At the DFT-LDA level, ordered SnS1.5Se0.5 in Cm (remark: doubtful) shows a mean electron mass of 0.31 electron masses.

At the SevenNet-l3i5 (machine-learned potential) level, Ni2Ge3 in P-3m1 shows an energy of formation of -0.13 eV per atom.

At the r²SCAN level, a CoTi(110) slab in Pm-3m (6.2 Å film) (remark: doubtful) shows a work function of 4.32 eV.

At the PET-MAD-S 1.6 (machine-learned potential) level, Ti2HfCN2 in Imm2 shows a bulk modulus of 244 GPa.

At the GGA-PBE level, a neutral Zr-on-Si antisite (site 2 of 2) in HfZrSi2O8 in I-4m2 (36-atom cell) shows a mean outward shift of the defect site's first shell of neighbours of 0.243 Å and a largest shift of a host atom of 0.267 Å.

At the GGA-PBE level, a Pt2NiTe3(001) slab in C2/m (7.6 Å film) shows a density of states within about 0.2 eV of the Fermi level of 0.374 states/eV per atom.

As measured, NaCl (Fm-3m) has a band gap of 8.5 eV (NaCl type). According to HSE06@PBE, rock-salt sodium chloride in Fm-3m has a computed widest gap near the Fermi level of 6.509 eV and a computed gap between filled and empty levels of 6.509 eV.

At the GGA-PBEsol level, a Ge-on-Ga substitution in zinc-blende gallium arsenide (6.25% Ge) shows a computed gap between filled and empty levels of 0.000 eV.

According to r2SCAN+rVV10, an ultrathin sheet of 1T-chromium ditelluride (1 layer) has a work function of 5.54 eV.

At the GGA-PBE level, a neutral Nb monovacancy in Ti2TaNbRu4 in P4/mmm (32-atom cell) shows a mean outward shift of the defect site's first shell of neighbours of -0.007 Å and a largest shift of a host atom of 0.096 Å.

At the GGA-PBEsol level, the (110) surface of CoPd in Pmmm (6.4 Å film) shows a density of states within about 0.2 eV of the Fermi level of 1.133 states/eV per atom, a spin polarisation near the Fermi level of -63.89 % and a largest spin moment on one atom of 1.949 μB.

According to GGA-PBE, a Fe2CoAg(110) slab in Pmmm (6.4 Å film) has a net moment of 1.84 μB per atom.

According to GGA-PBEsol, a Bi2Sb2SeTe5(010) slab in Cm (6.4 Å film) has an ionization potential of 4.61 eV.

At the GGA-PBE level, a NiCoSi4(11-20) slab in R-3m (3.8 Å film) shows a surface energy of 1.45 J/m².

According to rev-vdW-DF2, a rock-salt titanium nitride(001) slab (19.1 Å film) (remark: doubtful: it includes the strain energy of another functional's geometry) has a surface energy of 1.67 J/m².

According to PBE+D3(BJ), an ultrathin sheet of Sn3SSe5 in Cm (1 layer) (remark: doubtful) has a mean electron mass of 0.33 electron masses.